Computed values

Na2Ni7O14 (P-1)
functional: r2SCANh
average volume per atom: 11 Å³/atom